DFT results

According to r²SCAN, Sc2RuB6 (#55) has an ε_1 at 633 nm of 11 and an imaginary part of the dielectric constant at a wavelength of 633 nm of 20.